{"formula": "CaC2-II", "sg": "C2/c", "case": "(010) surface, 6.1 Å film", "xc": "PBEsol", "electron affinity χ [eV]": 3.22}
{"formula": "Sb2SeTe2", "sg": "Pm, No. 6", "case": "freestanding sheet, 2 layers", "xc": "PBE+D3(BJ)", "remark": "doubtful", "electron affinity χ [eV]": 4.60}
{"formula": "lonsdaleite germanium", "case": "(10-10) facet, 13.9 Å film, hydrogen-capped", "xc": "PBEsol", "electron affinity χ [eV]": 3.77}
{"formula": "KInTe2", "sg": "I4/mcm, No. 140", "case": "(101) facet, 5.7 Å film", "xc": "PBE", "electron affinity χ [eV]": 2.66}
{"formula": "Sc2O3", "sg": "R-3c", "case": "(0001) surface, 9.4 Å film", "xc": "LDA", "electron affinity χ [eV]": 4.33}
{"formula": "Pb6S5Se", "sg": "C2/m, No. 12", "case": "(010) facet, 18.9 Å film", "xc": "PBE", "electron affinity χ [eV]": 3.90}
{"formula": "tetragonal cuprous sulfide", "case": "(001) facet, 10.4 Å film", "xc": "r2SCAN", "electron affinity χ [eV]": 3.34, "lab value": "Cu2S (P21/c): electron affinity 4.25 eV (p-type)"}
{"formula": "CsRbFCl", "sg": "P4mm, No. 99", "case": "(110) facet, 6.3 Å film", "xc": "PBE", "electron affinity χ [eV]": 1.17}
{"formula": "ordered Si0.5Ge0.5", "sg": "P3m1, No. 156", "case": "(11-20) facet, 6.0 Å film, hydrogen-capped", "xc": "rev-vdW-DF2", "electron affinity χ [eV]": 3.30}
{"formula": "NaLaOSe", "sg": "R3m, No. 160", "case": "(11-20) facet, 8.0 Å film", "xc": "r2SCAN", "electron affinity χ [eV]": 1.96}
{"formula": "BiGaCS", "sg": "R3m, No. 160", "case": "freestanding sheet, 1 layer", "xc": "PBE+D4", "remark": "doubtful", "electron affinity χ [eV]": 4.50}
{"formula": "Pb4SnS4Se", "sg": "I4mm, No. 107", "case": "(100) facet, 6.4 Å film", "xc": "PBE", "electron affinity χ [eV]": 3.97}